Calculated properties

| compound | system | functional | result |
|---|---|---|---|
| first transition state for breaking the Si-N bond of the cluster SiF3-NHSiH3 (modelling silicon nitride) by acid hydrolysis with H3O⁺ in water | 4 further explicit waters, etchant at 1 mol/L, associative path; at this point: Si-O forms | B3LYP-D4/C-PCM | d(Si–N) for the bond to the leaving group 1.684 Å; magnitude of the imaginary frequency ν‡ 132 cm^-1; forming Si–O bond distance 2.238 Å; angle between the forming bond and the leaving-group bond 84 ° |
| the second transition state in the aqueous cleavage of the Si-N bond of SiH(OH)2-NHSiH3 (a cluster model of silicon nitride) by F⁻ with NH4⁺ | 3 further explicit waters, etchant at 1 mol/L, its parts already together, associative path; at this point: H transfer | B3LYP-D4/C-PCM | d(Si–N) for the bond to the leaving group 1.933 Å; magnitude of the imaginary frequency ν‡ 1080 cm^-1 |